r2SCAN with a full core hole predicts that an O atom (neighbours Ga at 1.81 Å (which has 4 O), Zn at 1.90 Å (4 O), Zn at 2.00 Å (3 O); 3.02 Å from the defect) at an O vacancy (charge 0; the missing O was bonded to 2 In, 1 Ga and 1 Zn; nearest metals Zn at 1.4 Å, In at 1.8 Å, In at 2.3 Å, Ga at 2.7 Å and Ga at 3.8 Å) in amorphous 2:3:1 indium-gallium-zinc oxide (1 eV smearing, energy calibration from the experimental ZnO peak position) (remark: such values missed their lab check; a learned potential made the glass) has an onset of the O K-edge absorption (where the cross-section reaches 0.25 Mb) of 532.16 eV, a centroid of the O K-edge absorption (over 528 to 548 eV) of 538.66 eV, a peak energy of the O K-edge absorption (1st of 3 peaks) of 535.5 eV, a peak energy of the O K-edge absorption (2nd of 3 peaks) of 540.7 eV and a peak energy of the O K-edge absorption (3rd of 3 peaks) of 545.6 eV.
DFT-r2SCAN gives nitrogen substituting for oxygen in zircon-type HfSiO4 (spin state with total moment 1 μB for defect charge +2 and 0 μB for defect charge +1, metastable form of the defect at charge +2) (remark: one charge is never the lowest (negative U); the same atoms are lower as another defect; the spin is unsure; such values missed their lab check) an effective phonon energy (charge +2, along the +2/+1 configuration coordinate) of 36 meV, a relaxation energy (charge +1, from the geometry of charge +2) of 1.32 eV, a Huang Rhys factor (charge +1, from the geometry of charge +2) of 28, an effective phonon energy (charge +1, along the +2/+1 configuration coordinate) of 40 meV and an emission width at 0 K (electron capture at charge +2) of 0.62 eV.
r2SCAN+rVV10 gives the reaction AsH2C(CH3)3(g) → AsHC(CH3)3* + H* (dissociative adsorption; AsHC(CH3)3 goes to the Ga atom and H to the P atom) at the two atoms of one dimer (bare Ga and bare P) on clean GaP(001)-(2×4), heterodimer-terminated (periodic cell with a 2.36 nm² cross section) a change in the cell's outward dipole (at the transition state, from the surface before the step) of 0.52 e Å and a change in the cell's outward dipole (with the products adsorbed, from the surface before the step) of -0.03 e Å.
ωB97X-D3(BJ) gives the product complex (PC) for the ligand exchange Ga(CH3)F2(g) + Al(CH3)3(g) → Ga(CH3)2F(g) + Al(CH3)2F(g) (singlet state) an entropy at 298 K and 1 bar relative to the separated reactants of -184.8 J/(mol K), a F-Al distance (additional bond between the two reactants) of 1.81 Å, a F-Al Mayer bond order (additional bond between the two reactants) of 0.62 and a total Hirshfeld charge on the first reactant's atoms of 0.01 e.
LAK with a full core hole on r2SCAN geometries predicts that an O atom (of a hydroxyl; neighbours In at 2.14 Å (which has 5 O), In at 2.22 Å (6 O), In at 2.33 Å (5 O); H at 1.001 Å; 1.0 Å from the defect) at interstitial H (charge +1; as a hydroxyl; nearest metals In at 2.5 Å, In at 2.6 Å, In at 2.7 Å, In at 2.9 Å and In at 3.0 Å) in amorphous In-Zn-O with In:Zn = 5:1 (1 eV smearing, energy calibration from the experimental ZnO peak position) (remark: such values missed their lab check; a learned potential made the glass) has an onset of the O K-edge absorption (where the cross-section reaches 0.25 Mb) of 533.56 eV, a centroid of the O K-edge absorption (over 528 to 548 eV) of 539.36 eV, a peak energy of the O K-edge absorption (1st of 2 peaks) of 535.1 eV and a peak energy of the O K-edge absorption (2nd of 2 peaks) of 539.1 eV.
DFT-r2SCAN predicts that AlN (hexagonal, P63mc) with 2.78% C occupancy on the Al site (1.3×10²¹ cm⁻³) (periodic array of neutral dopants, at the undoped r2SCAN lattice, site symmetry m) (remark: not checked against measurements) has a mean linear lattice strain if the cell were freed of -0.266 %, a lattice strain along c if the cell were freed of -0.557 %, a lattice strain perpendicular to c if the cell were freed of -0.121 %, a linear lattice strain per dopant density of -2.00 Å³ and a calculated change in the band gap from the dopants' lattice strain alone of 0.050 eV.
harmonic transition-state theory on optB88-vdW//rev-vdW-DF2 gives the surface step Ru(acac)2(CO)2* → Ru(acac)2(CO)* + CO* on a slab of Ru(10-15) carrying 5.9 preadsorbed Si atoms per nm² (1.69 nm² cell, acac: acetylacetonate) (remark: the same calculation in rev-vdW-DF2 missed its lab check on clean surfaces' barriers; may be too fast, as any rise to the separated fragments isn't counted) a log10 of the forward rate constant in s⁻¹ (200 °C) of 12.5, a log10 of the forward rate constant in s⁻¹ (300 °C) of 12.5, a log10 of the forward rate constant in s⁻¹ (400 °C) of 12.5 and a log10 of the reaction probability per collision from the gas (300 °C) of 0.0.
DFT-r2SCAN predicts that an In atom (bonded to 5 O; 3.83 Å from the defect) at an O vacancy holding one H (charge -1; as H on metal; the missing O was bonded to 3 Ga; nearest metals Ga at 1.7 Å, Ga at 1.7 Å, Ga at 1.7 Å, Ga at 3.5 Å and Ga at 3.7 Å) in amorphous 1:4:1 indium-gallium-zinc oxide (remark: such values missed their lab check, which had only other elements; a learned potential made the glass; metals trap two of the electrons, and in HSE06 such forms are almost never as stable as charge +1) has a quadrupole coupling C_Q of ¹¹⁵In of 176 MHz and a field-gradient asymmetry η of 0.55.
RPBE//rev-vdW-DF2 predicts that the decomposition of adsorbed SiHCH3 to adsorbed SiCH3 and adsorbed H on silicon-terminated HfSi(210) (indexed with b < c < a) (remark: the top lies below the separated reactants or products) has an activation barrier from the adsorbed reactant of 0.63 eV.
DFT-r2SCAN predicts that an O atom (bonded to 2 Ga and 1 Zn; 3.55 Å from the defect) at an O vacancy holding two H (charge 0; as two H on metals; the missing O was bonded to 3 Ga; nearest metals Ga at 1.7 Å, Ga at 1.9 Å, Ga at 2.1 Å, Zn at 2.9 Å and Ga at 3.0 Å) in amorphous Ga-Zn oxide (Ga:Zn = 5:1) (remark: such values missed their lab check; a learned potential made the glass) has a quadrupole coupling C_Q of ¹⁷O of 5.40 MHz and a field-gradient asymmetry η of 0.81.
PBEsol ΔSCF on HSE06 geometries predicts that an added O atom (bonded to 3 In at 2.06 to 2.17 Å; 2.5 Å into the amorphous InGaZn4O7 from the interface) at interstitial O (charge 0; 2.5 Å into the amorphous InGaZn4O7 from the interface) in a stack of a-Al2O3/a-InGaZn4O7 stack (remark: atoms' shifts narrowly missed their lab check; one small model of the interface; includes a wider rearrangement of the stack; atoms move off their sites) has a core-level O 1s binding-energy shift (relative to the mean line inside the amorphous InGaZn4O7 without the defect) of -0.61 eV, an initial-state part of the O 1s shift (relative to the mean line inside the amorphous InGaZn4O7 without the defect) of -0.57 eV and a final-state (screening) part of the O 1s shift (relative to the mean line inside the amorphous InGaZn4O7 without the defect) of -0.04 eV.
DFT-r2SCAN predicts that Be+Si co-substituted GaN in the zinc blende structure (cation site fractions: Be 16.7%, Si 16.7%) (zero pressure, one Ga32Be8Si8N48 SQS) (remark: not checked against measurements) has a lattice constant a of 4.359 Å.
HSE06 on r2SCAN geometries gives an O atom (bonded to 1 In and 2 Ga; 3.64 Å from the defect) at interstitial H (charge +1; as a hydroxyl; nearest metals Ga at 2.4 Å, Ga at 2.8 Å, Ga at 2.8 Å, Zn at 2.8 Å and Ga at 2.9 Å) in amorphous 1:2:1 indium-gallium-zinc oxide (remark: such values missed their lab check; a learned potential made the glass; includes a lasting rearrangement of the glass) a quadrupole coupling C_Q of ¹⁷O of 5.24 MHz.
r2SCAN+rVV10 predicts that the band of the skeletal bend at N bonded to two C and two W (mixed with the rock of CH3 bonded to N; symmetric W-N stretch of N bonded to two C and two W; the higher in wavenumber of 2 such; one mode per cell) at the reacting site after the step SiMe3(NMe2) → SiMe3* + NMe2* on W(110) bearing 0.5 ML O at threefold hollow sites in a (2×1) arrangement (lateral cell size 1.1 nm²) (remark: not checked against measurements; the product may have lower forms) has an infrared intensity (per cell, field normal to the surface) of 0.2 km/mol.
optB86b-vdW predicts that a HfS2 monolayer on a polar CuInP2Se6 monolayer (√3×√3 overlayer rotated by 30° on a 1×1 polar layer strained to match it, the polar layer's out-of-plane polarization pointing away from HfS2, which sits on the face lacking Cu) (remark: not checked against measurements) has a valence band offset (HfS2's edge minus the polar layer's) of -0.839 eV, a valence band edge of HfS2 relative to the vacuum below the polar layer of -6.079 eV, a conduction band offset (HfS2's edge minus the polar layer's) of -0.653 eV and a conduction band edge of HfS2 relative to the vacuum below the polar layer of -4.898 eV.
DD-r2SCAN predicts that a defect pair of yttrium substituting for zirconium and yttrium substituting for zirconium in monoclinic ZrO2 (#14) (charge-state-specific ground-state geometry) (remark: not checked against measurements) has a relaxation volume (charge 0) of 12.7 Å³, a slope of the formation energy with tensile biaxial strain in the (001) plane (charge 0) of -268 meV/% and a slope of the formation energy with tensile strain under uniaxial stress along [100] (charge 0) of -119 meV/%.
HSE06 on r2SCAN geometries gives an O atom (bonded to 2 Ga and 2 Zn; to 1 Ga and 2 Zn without the defect; 2.75 Å from the defect) at interstitial H (charge -1; as H on metal; nearest metals Ga at 1.6 Å, Zn at 2.5 Å, Zn at 3.0 Å, Zn at 3.1 Å and Zn at 3.2 Å) in amorphous Ga-Zn-O with Ga:Zn = 2:1 (remark: such values missed their lab check; a learned potential made the glass; usually not the lowest form at this charge; the sign means little, as η is near 1) a quadrupole coupling C_Q of ¹⁷O of 2.32 MHz.
B2GP-PLYP-D3(BJ)//ωB97X-D3(BJ) predicts that the gas-phase dissociative electron attachment e⁻ + Ru(acac)2(cod) → Ru(acac)(cod)⁻ + acac (acac: acetylacetonato, cod: 1,5-cyclooctadiene) (remark: not checked against measurements) has a thermochemical threshold energy at 0 K of 1.67 eV.
rev-vdW-DF2 gives Rh(C2H4)2(C5H7O2) on CO-precovered Rh(111) (7.6 CO per nm²) (1.57 nm² cell, acac: acetylacetonate) a net Bader charge on the adsorbate of 0.09 e, a work function change on adsorption of -1.12 eV and a highest harmonic wavenumber of the adsorbate of 3195 cm-1.
DFT-r2SCAN gives CeO2 (#225) (C1 (fluorite) structure, fully relaxed tensile deformation in the [100] direction) (remark: run without spin, though a magnetic state lies lower at the highest stress; past the first instability in r2SCAN) a transverse strain (along [010], at 37.5% tensile strain) of -3.3 %, a transverse strain (along [010], at 40% tensile strain) of -3.1 %, a transverse strain (along [010], at 42.5% tensile strain) of -3.0 %, a transverse strain (along [010], at 45% tensile strain) of -2.8 %, a transverse strain (along [010], at 47.5% tensile strain) of -2.6 % and a transverse strain (along [010], at 50% tensile strain) of -2.4 %.
RPBE predicts that nitrogen at the Σ7 (111) twist grain boundary in fcc Cu (boundary loaded with 0.86 solute atoms per nm²) (remark: the same calculation in r2SCAN missed its lab check) has a segregation energy from its most stable site in bulk Cu (negative if bound) (most stable site) of -0.54 eV.
DFT-HSE06 predicts that Al migration by the interstitial mechanism in MgO (Fm-3m) (path: the lowest for long-range travel, charge +1) (remark: not checked against measurements) has a lowest principal value of the saddle's elastic dipole less the ground state's orientation average (positive if it expands the crystal) of -7.2 eV, a middle principal value of the saddle's elastic dipole less the ground state's orientation average (positive if it expands the crystal) of 1.0 eV and a highest principal value of the saddle's elastic dipole less the ground state's orientation average (positive if it expands the crystal) of 16.4 eV.
r2SCAN+rVV10 gives a gain peak (mostly the umbrella of CH3 bonded to Pt) in the infrared difference spectrum (after less before, reacting groups only, field normal to the surface, 20 cm-1 line width) of the step Pt(MeCp)Me3 → Pt(MeCp)Me2* + Me* on bare Ir(111) (1.0 nm² cell) (remark: not checked against measurements; other bonds also changed, which the equation doesn't show; the product may have lower forms) an infrared intensity gained (per cell, as that of one line of the same height) of 7.7 km/mol.
HSE06-D3(BJ)//r2SCAN+rVV10 gives the etch reaction LaF3(s) + 3 NH3(g) → La(NH2)3(g) + 3 HF(g) of LaF3(s) (P-3c1) (remark: only r2SCAN+rVV10 has a lab check's verdict) an overall reaction energy per atom removed of 8.93 eV.
HSE06 ΔSCF on r2SCAN+rVV10 geometries gives a C atom (in C2H6Al; bonded to 3 H and Al, and to Ga of the surface) of reacted AlMe3 (split into C2H6Al (on Ga and O) and CH3 (on Ga)) on bare (010)-oriented β-Ga2O3 surface (adsorbed at an areal density of 0.73/nm²) (remark: not checked against measurements; the surface is metastable, as it has a lower form; other products may be lower) a core-level C 1s binding-energy shift (relative to C bonded to 3 H and Al in gaseous AlMe3) of 1.19 eV.
r2SCAN+rVV10 predicts that a C atom (in C2H5S; bonded to 2 H, C and S) of reacted EtSH (split into C2H5S (on Ti) and H (on Ti)) on bare Ti(0001) (coverage 0.84 per nm²) (remark: other products may be lower) has a bond length C-H of 1.09 Å, a bond length C-C of 1.51 Å, a bond length C-S of 1.85 Å and a height above the adsorbate-free surface's top heavy atom of 3.4 Å.
r2SCAN on r2SCAN+rVV10 geometries predicts that intact adsorbed MoO2Cl2 on clean In0.5Ga0.5As(110) slab (adsorbed at an areal density of 0.69/nm²) (remark: the alloy is an ordered stand-in) has a shift of the vacuum level by the adsorbate (relative to the adsorbate-free surface) of 0.33 eV.
ωB97X-D3(BJ) gives the reactant complex of the gas-phase addition Mo((CH3)3CN)2Cl2 + BH3 → MoH(BH2NC(CH3)3)((CH3)3CN)Cl2 (singlet state) a B-H distance (bond that the reaction breaks) of 1.29 Å, a B-H Mayer bond order (bond that the reaction breaks) of 0.58, a Mo-H distance (bond that the reaction forms) of 1.85 Å, a Mo-H Mayer bond order (bond that the reaction forms) of 0.29, a B-N distance (bond that the reaction forms) of 3.41 Å and a B-N Mayer bond order (bond that the reaction forms) of 0.00.
DFT-r2SCAN gives Al on Y's site next to Ca on Y's site in cubic Y2O3 (Ia-3) (charge -1, C1 symmetry, further mode above the host's phonon bands: the highest of 2, largest on an O with 3 Y as neighbours) a harmonic wavenumber of 649 cm-1.
rev-vdW-DF2 with HSE06 band edges gives interstitial Ag in zinc-blende CdS (F-43m) (with the pure elements as reservoirs) (remark: a lower state may be missing; not checked against measurements) a formation energy with Fermi level in mid gap of 0.79 eV and a most stable charge with Fermi level in mid gap of 1 e.
HSE06-D3(BJ)//r2SCAN+rVV10 gives the etch step (*O)SiF2(CH3) + HF(g) + H2O(g) → *OH + H2O(g) + SiF3(CH3)(g) (HF breaking the last Si-O back bond, with H2O as the proton's relay) on α-cristobalite SiO2(101) with 4.9 single silanols per nm² (1.63 nm² cell) a calculated gap of the thin slab with its surface states (before the step) of 7.76 eV, a highest occupied level of the slab (before the step, relative to vacuum) of -9.05 eV, a lowest unoccupied level of the slab (before the step, relative to vacuum) of -1.29 eV, a calculated gap of the thin slab with its surface states (at the transition state) of 7.64 eV, a calculated gap of the thin slab with its surface states (after the step, with any gaseous product gone) of 7.62 eV and a highest occupied level of the slab (after the step, with any gaseous product gone, relative to vacuum) of -9.01 eV.
DD-PBE0 on HSE06 geometries predicts that a defect pair of an arsenic-on-gallium antisite defect and a gallium-on-arsenic antisite defect in GaAs (charge +1, spin 1/2, about Cs symmetry, nucleus: Ga with 3 Ga at 2.39 to 2.49 Å and 1 As at 2.52 Å, part of the defect and with the most spin) (remark: probably depends on the cell's size; sensitive to the k-mesh; the isotropic part lacks core polarization) has an isotropic ⁶⁹Ga hyperfine coupling a of -58.7 MHz and an axial ⁶⁹Ga hyperfine coupling b (A∥ = a + 2b) of 67.4 MHz.